Computed values

According to PBEsol, PbCdCa (space group P-62m, #189) has an enthalpy of formation of -0.43 eV/atom.